Simulation summary

RbSn₂BrCl₄ in I4/mcm / r2SCAN+rVV10 / ⟨V_Bader⟩(Rb): 27.3 Å3 / ⟨V_Bader⟩(Sn): 23.0 Å3 / ⟨V_Bader⟩(Br): 29.4 Å3 / ⟨V_Bader⟩(Cl): 33.3 Å3
Pd₄AgBi in C2/m / r²SCAN / volume: 16.8 Å³ per atom